{"compound": "Dy₂O₃ (dysprosium oxide)", "space_group": "Ia3̄", "system": "interstitial F (Fᵢ)", "method": "DD-RSH-CAM", "remark": "a lower state may be missing; a charge may not be stable; a further charge may be stable; this method missed its lab check", "highest stable charge [e]": 1}
{"compound": "cubic yttrium oxide", "system": "H-on-O substitution (H_{O})", "method": "DD-RSH-CAM", "remark": "the carriers may be the host's own; a further charge may be stable; this method missed its lab check", "highest stable charge [e]": 1}